Computed values

crystal & symmetry & case & method & distance of the copper atom from its nominal lattice position [Å] \\
\hline
carbon (C) & Fd3̄m & Cu at a substitutional site, charge state 0, 3 unpaired spins & DFT-r2SCAN & 0.00 \\
3C-SiC & F-43m & Cu on Si's site, neutral, 3 unpaired electrons & DFT-r2SCAN & 0.00 \\